YScTaNbO8 in P2, -3.6% uniaxial strain along [001] / PET-OMat-S (machine-learned potential) / energy difference ΔE with respect to the unstrained lattice 10.17 meV/atom / uniaxial normal stress (compression negative) -7.030 GPa
Ti3SrBa2O9 in Cmmm, (001) biaxial strain, ε∥ = +1%, ε⊥ = 0 / GGA-PBEsol (remark: doubtful) / energy difference ΔE with respect to the unstrained lattice 3.025 meV/atom
Al3In5N8 in P3m1, biaxial ε∥ = -1.6%, (0001) plane / GGA-PBE / energy difference ΔE with respect to the unstrained lattice 6.760 meV/atom / average in-plane normal stress (+ tensile, − compressive) -4.688 GPa
Ga4SbAs2P in P-42m, biaxial ε∥ = +3%, (001) plane / GFN1-xTB (tight binding) / energy difference ΔE with respect to the unstrained lattice 10.58 meV/atom / average in-plane normal stress (+ tensile, − compressive) 2.214 GPa
MoW4N5 in Amm2, +2% strain along the [010] axis, no transverse cell relaxation / CHGNet 0.3.0 (machine-learned potential) / energy difference ΔE with respect to the unstrained lattice 6.454 meV/atom / uniaxial normal stress (compression negative) 9.183 GPa
AlIn3O6 in R3, biaxial ε∥ = -2.4%, (10-10) plane / MACE-MPA-0 (machine-learned potential) / energy difference ΔE with respect to the unstrained lattice 11.78 meV/atom / average in-plane normal stress (+ tensile, − compressive) -6.709 GPa
MgGeN2 in P3m1, +4.5% shear strain between [1-100] and [0001] / GGA-PBE / energy difference ΔE with respect to the unstrained lattice 4.321 meV/atom / shear stress component 2.490 GPa
WTaC2 in Pmm2, (001) biaxial strain, ε∥ = +2%, ε⊥ = 0 / PET-OMAD-S (machine-learned potential) / energy difference ΔE with respect to the unstrained lattice 20.31 meV/atom / average in-plane normal stress (+ tensile, − compressive) 14.46 GPa
t-hafnia, under uniaxial strain of +2.4% in the [001] direction / AM05 / energy difference ΔE with respect to the unstrained lattice 5.473 meV/atom / uniaxial normal stress (compression negative) 6.368 GPa
Ti3HfN4 in C2/m, biaxial ε∥ = +4.5%, (001) plane / GFN1-xTB (tight binding) / energy difference ΔE with respect to the unstrained lattice 42.63 meV/atom / average in-plane normal stress (+ tensile, − compressive) 14.31 GPa
InGaTe2 in P-6m2, +1.6% biaxial strain in the (0001) plane / PBE+D3(BJ) / energy difference ΔE with respect to the unstrained lattice 3.299 meV/atom / average in-plane normal stress (+ tensile, − compressive) 1.076 GPa
RuHfSr2O6 in I4/m, biaxial ε∥ = +1%, (100) plane / SevenNet-0 (machine-learned potential) / energy difference ΔE with respect to the unstrained lattice 2.069 meV/atom / average in-plane normal stress (+ tensile, − compressive) 2.487 GPa
ZrTiO4 (zirconium titanate) in C2/m, under uniaxial strain of +2.4% in the [010] direction / MACE-MPA-0+D3(BJ) (machine-learned potential) / energy difference ΔE with respect to the unstrained lattice 4.491 meV/atom / uniaxial normal stress (compression negative) 4.424 GPa
Ni2PdFe in Pmm2, [010]–[100] shear strain: +1.5% / PET-OMat-S (machine-learned potential) / energy difference ΔE with respect to the unstrained lattice 0.971 meV/atom / shear stress component 1.697 GPa
Ti2Si3C5 in P3m1, under uniaxial strain of +1% in the [0001] direction / r²SCAN (remark: doubtful: it includes the strain energy of another functional's geometry) / energy difference ΔE with respect to the unstrained lattice 0.365 meV/atom
Pt3Co2Rh in P4/mmm, under uniaxial strain of +1% in the [100] direction / MACE-MPA-0 (machine-learned potential) / energy difference ΔE with respect to the unstrained lattice 1.247 meV/atom / uniaxial normal stress (compression negative) 2.786 GPa
Ge5Si9 in C2, biaxial ε∥ = +0.8%, (001) plane / GFN1-xTB (tight binding) / energy difference ΔE with respect to the unstrained lattice 1.264 meV/atom / average in-plane normal stress (+ tensile, − compressive) 1.097 GPa
α-germanium telluride in R3m, biaxial ε∥ = -2.4%, (0001) plane / r²SCAN / energy difference ΔE with respect to the unstrained lattice 9.713 meV/atom / average in-plane normal stress (+ tensile, − compressive) -2.318 GPa
Pu2C3-type yttrium sesquicarbide, under uniaxial strain of -0.5% in the [111] direction / PET-OMat-S (machine-learned potential) / energy difference ΔE with respect to the unstrained lattice -0.914 meV/atom / uniaxial normal stress (compression negative) -0.279 GPa
PbCdSeTe in R3m, +0.8% uniaxial strain along [0001] / AM05 / energy difference ΔE with respect to the unstrained lattice 0.245 meV/atom / uniaxial normal stress (compression negative) 0.366 GPa
Al4CuTi in Amm2, biaxial ε∥ = -0.5%, (001) plane / EAM (force field) / energy difference ΔE with respect to the unstrained lattice 0.250 meV/atom / average in-plane normal stress (+ tensile, − compressive) -0.505 GPa
LiKTe in P4/nmm, biaxial ε∥ = -1%, (001) plane / SevenNet-l3i5 (machine-learned potential) / energy difference ΔE with respect to the unstrained lattice 0.616 meV/atom / average in-plane normal stress (+ tensile, − compressive) -0.326 GPa
CoNiSi4 in C2/m, +1.5% biaxial strain in the (001) plane / SevenNet-l3i5 (machine-learned potential) / energy difference ΔE with respect to the unstrained lattice 2.635 meV/atom / average in-plane normal stress (+ tensile, − compressive) 2.182 GPa
filled skutterudite Fe4LaP12, biaxial ε∥ = +0.75%, (001) plane / MACE-MPA-0 (machine-learned potential) / energy difference ΔE with respect to the unstrained lattice 1.925 meV/atom / average in-plane normal stress (+ tensile, − compressive) 2.875 GPa